At the r²SCAN level, W self-diffusion along the Σ3 (110) twist grain boundary in bcc W (remark: this method missed its lab check) shows a diffusion barrier of the W vacancy along [1-12] of 1.62 eV, a diffusion barrier of the W vacancy along [1-1-1] of 1.36 eV, a self-interstitial migration barrier along [1-12] (W) of 0.20 eV and a self-interstitial migration barrier along [1-1-1] (W) of 0.20 eV.